Simulation summary

Mg₂InRuO₆ in #146, bands: r2scan by r2SCAN -> frontier d-electron bandwidth W 0.85 eV, largest hopping integral in the frontier d bands 0.107 eV, spread in frontier d-orbital energies εd 0.08 eV